Computed values

[r2SCAN on r2SCAN+rVV10 geometries] O in place of N at the 180° domain wall on (11-20) in wurtzite GaN, the armchair inversion boundary, charge +1, one defect per 114 Å² of wall, wall moving held flat (remark: not checked against measurements; uncorrected for its images' field, which can attract the wall): energy barrier for the domain wall to step through the defect in the easier direction = 2.111 eV, harder-direction activation barrier for a domain-wall step across the defect = 2.111 eV, overall activation energy for the domain wall to cross the defect, easier direction = 2.421 eV, overall activation energy for the domain wall to cross the defect, harder direction = 2.421 eV
[r2SCAN+rVV10] cadmium substituting for aluminum at the 180-degree domain wall on (11-20) in wurtzite AlN, armchair IDB, q = -1, 1 defect per 107 Å² of wall, rigid planar wall motion (remark: not checked against measurements; uncorrected for its images' field, which can attract the wall): energy barrier for the domain wall to step through the defect in the easier direction = 1.978 eV, harder-direction activation barrier for a domain-wall step across the defect = 1.978 eV, overall activation energy for the domain wall to cross the defect, easier direction = 2.293 eV, overall activation energy for the domain wall to cross the defect, harder direction = 2.293 eV
[r2SCAN+rVV10] Y_Hf–V_O complex at the 180° (110) domain wall in orthorhombic Pca2_1 Hf0.5Zr0.5O2, tetragonal pattern flipped across the wall, polar layers aligned, layered cation order alternating along c, q = +1, sites (0, 0, 0) and (0.25, -0.25, 0.25) in the non-polar parent cell, 3-coordinated O site, 74 Å² of wall per defect, O passing through the cation plane as the wall moves (remark: not checked against measurements; depends on the cell's width; a lower path may be missing; an upper bound; uncorrected for its images' field, which can attract the wall): energy barrier for the domain wall to step through the defect in the easier direction = 0.215 eV, harder-direction activation barrier for a domain-wall step across the defect = 1.078 eV, overall activation energy for the domain wall to cross the defect, easier direction = 1.227 eV, overall activation energy for the domain wall to cross the defect, harder direction = 1.227 eV
[HSE06 on r2SCAN+rVV10 geometries] Fe_Ti substitutional defect at the 180° DW on (110) in tetragonal PbTiO3, film lattice parameters a and b pinned to SrTiO3, defect charge -1, on site (0.5, 0.5, 0.5) of the non-polar prototype cell, one defect in every 91 Å² of wall plane (remark: not checked against measurements; uncorrected for its images' field, which can attract the wall; may not be converged with the cell's length): energy barrier for the domain wall to step through the defect in the easier direction = 0.186 eV, harder-direction activation barrier for a domain-wall step across the defect = 0.187 eV, overall activation energy for the domain wall to cross the defect, easier direction = 0.466 eV, overall activation energy for the domain wall to cross the defect, harder direction = 0.467 eV
[HSE06 on r2SCAN+rVV10 geometries] dopant–vacancy pair (Mn on Ti, vacancy on O) at the 180° domain wall parallel to (100) in tetragonal BaTiO3, epitaxially strained to SrTiO3 along a and b, q = 0, defect sites (0.5, 0.5, 0.5) and (0.5, 0.5, 0) in the nonpolar reference cell, 1 complex per 65 Å² of DW, DW constrained to migrate as a flat plane (remark: not checked against measurements; the defect partly reverses its neighbours; may not be converged with the cell's length): energy barrier for the domain wall to step through the defect in the easier direction = 0.174 eV, harder-direction activation barrier for a domain-wall step across the defect = 0.188 eV, overall activation energy for the domain wall to cross the defect, easier direction = 0.477 eV, overall activation energy for the domain wall to cross the defect, harder direction = 0.499 eV
[LDA on r2SCAN+rVV10 geometries] Ge on the Zr sublattice at the 180° domain boundary on (010) in polar orthorhombic ZrO2 (Pca2_1, No. 29), wall without tetragonal-mode reversal or polar-layer shift, moving with O kept inside its cation tetrahedron, one q = 0 defect per 54 Å² of wall, located at (0, 0, 0) in the non-polar parent cell (remark: not checked against measurements; the wall slides freely from some places; may be far too low, as this method favours a form midway through the step): energy barrier for the domain wall to step through the defect in the easier direction = 0.082 eV, harder-direction activation barrier for a domain-wall step across the defect = 0.295 eV
[LDA on r2SCAN+rVV10 geometries] Si in place of Hf at the 180° domain wall on (010) in polar orthorhombic (Pca21) Hf0.5Zr0.5O2, with the tetragonal pattern kept and the polar layers in register, cations ordered in planes that alternate along c, charge 0, defect at (0, 0, 0) of the non-polar parent's cell, one defect per 53 Å² of wall, wall moving with oxygen staying in its cation tetrahedron (remark: not checked against measurements; the defect partly reverses its neighbours; may be far too low, as this method favours a form midway through the step): energy barrier for the domain wall to step through the defect in the easier direction = 0.104 eV, harder-direction activation barrier for a domain-wall step across the defect = 0.426 eV
[HSE06 on r2SCAN+rVV10 geometries] chromium substituting for gallium at the 180-degree domain wall on (21-30) in wurtzite GaN, kinked IDB*, kink spacing 2½ cells, migrating by kink motion, charge state 0, one defect per 87 Å² of wall (remark: not checked against measurements): energy barrier for the domain wall to step through the defect in the easier direction = 0.976 eV, harder-direction activation barrier for a domain-wall step across the defect = 0.992 eV, overall activation energy for the domain wall to cross the defect, easier direction = 1.427 eV, overall activation energy for the domain wall to cross the defect, harder direction = 1.430 eV, domain-wall motion barrier without the defect, for the same wall area = 1.137 eV